First-principles data

InGaZnO4 in a low-density amorphous state at 5.24 g/cm³, O atom (bonded to 1 In, 1 Ga and 1 Zn; 3.07 Å from the defect) at an O vacancy (charge 0; the missing O was bonded to 2 Ga and 1 Zn; nearest metals Ga at 1.5 Å, Ga at 1.6 Å, Zn at 1.9 Å, Zn at 3.1 Å and Ga at 3.7 Å) by HSE06 on r²SCAN geometries (remark: such values missed their lab check; a learned potential made the glass) → ¹⁷O quadrupolar coupling constant C_Q 4.99 MHz
HfCp2Me2 adsorbed on α-cristobalite SiO2(101) with 4.9 single silanols per nm², undissociated, 0.61 molecules/nm² by r²SCAN+rVV10 → E_def,surf 0.13 eV, molecular deformation energy on adsorption 0.01 eV, interaction energy (E_int) of the distorted fragments, adsorbate and surface -1.00 eV, nonlocal dispersion component of E_ads -0.47 eV